DFT results

| Crystal | Case | Functional | Remark | Result |
|---|---|---|---|---|
| N dangling bond (backed by three Ga) with added H near the interface of Al2SiO5 on GaN(0001) | 1.2 Å into the GaN from interface 2, the N face, (000-1), of GaN against Al2SiO5 | r²SCAN | one site in one model; a lower structure may be missing; not checked against measurements | binding energy (positive if bound) relative to interstitial H 5.1 Å into the GaN (Fermi level at the VBM of GaN) 2.41 eV; binding energy (positive if bound) relative to interstitial H 5.1 Å into the GaN (Fermi level at mid-gap of GaN) 3.25 eV; binding energy (positive if bound) relative to interstitial H 5.1 Å into the GaN (Fermi level at the CBM of GaN) 2.86 eV |
| baddeleyite (ZrO2) | Sr dopant on a Zr site, in its lowest form at each charge | r²SCAN | not checked against measurements | charge-state -2 relaxation volume, Fermi level pinned to the valence band edge 14.3 Å^3; relaxation volume ΔV_rel of the -2 charge state, Fermi energy at the conduction band edge 14.1 Å^3; rate of change of the formation energy with equibiaxial tensile strain in (001), charge -2, Fermi level at the top of the valence band -298 meV/%; strain sensitivity of the charged-state formation energy at the VBM, q = -2, uniaxial tensile stress along [100], signed per unit tensile strain -141 meV/% |
| isolated Ca⁰–Ru⁰ atom pair | lowest electronic state found, positive if the Ru end is positive | scalar-relativistic r2SCAN | - | permanent dipole moment (PDM) at R = 2 Å -4.48 D |
| Cl substituting for Al at the Σ11 (113)[1-10] symmetric tilt grain boundary in L12 Al3Sc | 0.9 solute atoms per nm² | r²SCAN | - | shortest Cl–Sc interatomic distance 2.50 Å; shortest Cl–Al interatomic distance 3.08 Å; Bader charge of the Cl solute -0.93 e; Δδn (normal expansion, relative to clean GB) 0.07 Å |